Calculated properties

diffusion of the O vacancy along the Σ3 (112)[1-10] symmetric tilt grain boundary in rock-salt MgO, charge state of the defect: 0; DFT (PBEsol) (remark: the same calculation in r2SCAN missed its lab check; not relaxed in its magnetic state); energy change on moving the defect from bulk MgO to the boundary (negative if energetically favourable): -0.78 eV